Calculated properties

Fe_5 cluster adsorbed on Ti(0001), lowest-energy geometry found, no chemical reaction with the support by r2SCAN+rVV10 (remark: this method missed its lab check; a larger cell may hold a lower, longer shape; the slab's magnetism may be an artefact; its magnetic state differs between methods) → Eb = [n E_adatom/slab − E_cluster/slab − (n − 1) E_slab]/n 0.42 eV, adatom detachment energy (one atom, final state an isolated adatom) 0.70 eV, formation energy per atom relative to the bulk metal 0.55 eV, Eb/n relative to isolated gas-phase atoms (positive = bound) 4.33 eV
dehydrated a-SiO2 (strained, exposed Si sites, 1.4 free OH nm⁻²), Si atom (bonded to 2 H and 2 N) of intact adsorbed SiH2(NHtBu)2, coverage = 0.69/nm2 by r2SCAN+rVV10 (remark: one small patch, and a learned potential made the glass; the surface is metastable, as it has a lower form) → internuclear distance of the silicon-hydrogen bond 1.47 Å, d_min(Si–N) 1.72 Å, longest Si–N bond 1.86 Å, height relative to the topmost heavy atom of the surface before adsorption 0.7 Å